DFT-HSE06 gives V_O + F near the interface of a-HfO2 on a-InGa3Zn2O8 (d_int = 1.4 Å (in a-InGa3Zn2O8, from interface #1)) (remark: one site in one model; includes a wider rearrangement of the stack; a lower structure may be missing; not checked against measurements) a defect passivation energy, F2 molecule reference, mid-gap Fermi level of amorphous InGa3Zn2O8 (negative = energy released) of -1.81 eV and a ΔE of the reaction defect + HF → passivated defect + 1/2 H2 at EF = midgap of amorphous InGa3Zn2O8 (ΔE < 0 exothermic) of 1.10 eV.
DFT-HSE06 gives a Ge dangling bond (backed by three O) with added F near the interface of nitrided GeO2 on Ge(001) (d_int = 5.1 Å (in a-GeO2, from interface #1)) (remark: one site in one model; the defect moves or rebonds away from this site; the site was built around H, so may be tight; a lower structure may be missing; not checked against measurements) an energy change on passivation, with atoms exchanged with F2 molecules and the Fermi level at the centre of the germanium band gap (negative if energy is released) of -4.44 eV and an energy of the passivation reaction consuming HF and liberating 1/2 H2, for a Fermi level in the middle of the Ge gap (negative values exothermic) of -1.54 eV.